First-principles data

## TiV2Mn (Immm), (100) surface, 8.8 Å film
WC results
magnetic moment: 0.3 μB per atom

## AsP$_{3}$Pd$_{2}$Sr (Imm2, orthorhombic)
MACE-MPA-0 (machine-learned potential) results
formation energy: -0.6 eV per atom

## GeS$_{4}$Se$_{4}$Sn$_{3}$ (Pm, monoclinic), free-standing 2D crystal, 2-layer
HSE06+D3 results
mean distance to the nearest neighbour: 2.541 Å
height between the outermost atoms: 9.559 Å
mean spacing of the layers: 6.260 Å

## CRu$_{2}$YZn$_{2}$ (P4/mmm, tetragonal), Cl$_\text{C}$ defect, 1/4 substitution
vdW-DF3-opt1 results
remark: doubtful: it includes the strain energy of another functional's geometry
substitution energy: 0.7 eV